According to PBEsol, Cs2LaBiSe4 (space group #10) has a static ε_r of 23.8.
According to r²SCAN, MgCd2HgS4 (space group #121) (+1% (001) biaxial strain, out-of-plane dimension fixed) has a static ε_r of 10.7.
At the PBEsol level, Sr4In6O12Te (space group #217) (remark: doubtful) shows a static ε_r of 9.8.
At the r²SCAN level, LuSbO4 (space group #12) shows a static ε_r of 9.6.
According to PBEsol, Na3Ag2AuF6 (space group C2/m) (+1.6% biaxial strain in the (001) plane, other dimensions held) has a static ε_r of 5.9.
At the r²SCAN level, LiNaSO4 (space group I-4) shows a static ε_r of 4.4.
At the PBEsol level, CsAgCdO2 (space group #12) (remark: doubtful) shows a static ε_r of 10.6.
According to PBEsol, K3BrI2 (space group #164) has a static ε_r of 5.5.
According to PBEsol, MgZrIrAl (space group #216) has a static ε_r of 37.4.
At the PBEsol level, Sr2TaNO3 (space group #63) (-3.6% (010) biaxial strain, out-of-plane dimension fixed) (remark: doubtful) shows a static ε_r of 53.6.
According to r²SCAN, ZnCdTe2 (space group #26) has a static ε_r of 10.4.
According to PBEsol, PtSiS (space group Pca21) (at 5 GPa) has a static ε_r of 18.9.
At the PBEsol level, SrMgO2 (space group P3121) (on the lattice of BaMgO2) shows a static ε_r of 15.6.
At the r²SCAN level, LiLaYC3O9F (space group P3m1) shows a static ε_r of 15.1.
According to PBEsol, Sc3BiAs4O16 (space group P2) has a static ε_r of 24.0.
At the LDA+U level, Mg2ZnCdS4 (space group #82) shows a static ε_r of 7.7.
According to PBEsol, chalcopyrite ZnGeP2 (space group #122) (sheared by +3.38% between the [100] and [001] axes) (remark: doubtful) has a static ε_r of 13.9. When unstrained ZnGeP2 (chalcopyrite, I-42d) is measured, the static permittivity is 11.48.
At the r²SCAN level, Ca2HfSnO6 (space group C2/m) shows a static ε_r of 31.0.
At the PBEsol level, Li2CdPbBr6 (space group #146) shows a static ε_r of 13.4.
According to PBEsol, Ca3AlGa2Si2NbO14 (space group #5) has a static ε_r of 26.4.
According to PBEsol, Ba2LuAsO6 (space group Fm-3m) has a static ε_r of 20.0.
According to PBEsol+D3(BJ)-ATM, K3H2Br (space group #164) has a static ε_r of 6.5.
According to r²SCAN+D4, BaAuO2 (space group #12) has a static ε_r of 15.3.
At the PBEsol level, FrRb2H3 (space group #164) shows a static ε_r of 9.8.
According to PBEsol, Ga2CS (space group P-4m2) has a static ε_r of 12.7.
According to PBEsol, Rb4SSe (space group #123) (ε_biax = +1% in the (001) plane) has a static ε_r of 6.4.
According to r²SCAN, Ca2LaTaO6 (space group #148) (ε_biax = +1.6% in the (0001) plane) has a static ε_r of 30.3. Experiment gives unstrained Ca2LaTaO6 (P21/c) a static permittivity of 23 (ceramic, at microwave frequency).
According to r²SCAN+D3(BJ)-ATM, CsRbTe (space group #216) has a static ε_r of 5.6.
According to r²SCAN, MgSnP2 (space group #122) (+3.6% [110] uniaxial strain) has a static ε_r of 10.8.
At the r²SCAN level, SrScAgTe3 (space group Cmcm) (remark: doubtful) shows a static ε_r of 23.5.
According to PBEsol, Rb2Cd2SnTe4 (space group #12) (with the lattice vectors of Cs2Cd2SnTe4) has a static ε_r of 27.4.
According to PBEsol, Ca2SeTe (space group #166) has a static ε_r of 12.5.